Compound, System, Functional, Remark, ²⁷Al quadrupolar coupling constant [MHz], N↑ − N↓ in the atom's Voronoi cell [electrons]
AlN (aluminium nitride), "C_N, charge +2, spin 1/2, about Cs symmetry, nucleus: Al with 3 N at 1.84 to 1.89 Å and 1 C at 2.30 Å, 2.3 Å from the atom with the most spin, mean of 2 alike", DD-PBE0 on HSE06 geometries, this charge is never the stable one; the ground state is unsure, 16.8, 0.052
corundum (aluminum(III) oxide), "Fe_i, charge -1, spin 1/2, about C1 symmetry, nucleus: Al with 4 O at 1.79 to 2.04 Å and 1 Fe at 2.16 Å, 2.16 Å from the atom with the most spin", DD-PBE0 on HSE06 geometries, this charge is never the stable one, -15.2, -0.109